Calculated properties

| Crystal | Space group | Case | Theory | Remark | Result |
|---|---|---|---|---|---|
| CdI2-type HfS2 | - | manganese interstitial | r2SCAN+rVV10 with HSE06 band edges | a lower state may be missing; less sure for a partly filled d or f shell | (2+/+) level relative to the valence band maximum 1.69 eV; (2+/+) level's depth below the conduction band minimum 0.17 eV |
| Ir(100) with adsorbed cyclo-CH2CH2CH2CHCH2CH2CHCH | - | - | optB88-vdW//rev-vdW-DF2 | the same calculation in rev-vdW-DF2 missed its lab check | energy of formation from CH4(g) and H2(g) 5.29 eV |
| adsorbate-free Si(001)-(2x1) | - | band of the symmetric Si-Cl stretch of Cl bonded to Si (mixed with the Ge-Si stretch of Si bonded to three Cl and Ge; one mode per cell) at the reacting site after the step SiHCl3(g) → SiCl3* + H* (at the two atoms of one dimer (bare Ge and bare Ge)), cell covering 2.4 square nanometres | r2SCAN+rVV10 | the product may have lower forms | harmonic frequency 514 cm-1; harmonic wavenumber after deuteration (H → D) 514 cm-1 |
| a-InZnO (In:Zn = 2:1) | - | In atom (bonded to 5 O and 1 H; to 6 O without the defect; 1.98 Å from the defect) at interstitial H (charge -1; as H on metal; nearest metals Zn at 2.0 Å, In at 2.0 Å, Zn at 2.0 Å, Zn at 2.3 Å and Zn at 3.1 Å) | r²SCAN | not checked against measurements; a learned potential made the glass; it may ionize in a larger cell; usually not the lowest form at this charge; without the cell's charged background, about 0.2 eV higher per unit of positive charge; with the core hole its sign may differ | In 1s binding energy shift in the initial-state approximation, relative to the In mean in the pristine film -0.07 eV; In 1s binding energy shift without final-state effects, relative to the same atom in the absence of the defect -0.09 eV |
| anatase TiO2 | - | complex formed by an yttrium atom occupying a titanium lattice site and a nitrogen atom occupying an oxygen lattice site, charge -1, spin 1/2, about C2v symmetry, nucleus: Y with 5 O at 2.12 to 2.24 Å and 1 N at 2.34 Å, part of the defect, 2.34 Å from the atom with the most spin | HSE | this charge is never the stable one | N↑ − N↓ in the atom's Voronoi cell 0.007 electrons; site-projected net spin of s character (PAW sphere) -0.001 electrons; p contribution to the site's PAW-sphere spin magnetisation 0.001 electrons; d-orbital spin population in the atom's PAW sphere 0.003 electrons; f component of the site's PAW-sphere spin magnetisation 0.002 electrons |
| beta-Si3N4 | #176 | niobium atom occupying a silicon lattice site, charge -1, spin 1, about Cs symmetry, nucleus: Nb with 5 N at 1.96 to 2.60 Å, part of the defect and with the most spin | HSE | - | N↑ − N↓ in the atom's Voronoi cell 1.380 electrons; site-projected net spin of s character (PAW sphere) 0.011 electrons; p contribution to the site's PAW-sphere spin magnetisation 0.011 electrons; d-orbital spin population in the atom's PAW sphere 1.286 electrons |
| W-doped Zn2SnO4 (P4122), 25% W_Sn, 3.1×10²¹ cm⁻³ | - | periodic dopants in charge state q = 0, undoped lattice parameters from r2SCAN, w/o SOC | TASK on r2SCAN geometries | not checked against measurements | calculated mean energy of the majority-spin in-gap impurity band above the valence band maximum 2.67 eV; calculated in-gap impurity band minimum above the VBM (majority spin) 2.49 eV; calculated top of the spin-up (majority) in-gap impurity band, referenced to the valence band top 2.82 eV; filling fraction of the dopant-induced majority-spin band in the gap 100 %; W character of the majority-spin in-gap impurity band 73 %; fraction of the majority-spin in-gap impurity band localized on the nearest neighbors of W 16 % |
| the gas-phase abstraction Ti(CH3)2Cp2 + NH2 → Ti(CH2)(CH3)Cp2 + NH3 | - | - | PW6B95-D3(BJ)//ωB97X-D3(BJ) | the same calculation in ωB97M-V missed its lab check on transition metals' reaction enthalpies | reaction enthalpy ΔHr (298 K) -44.7 kJ/mol |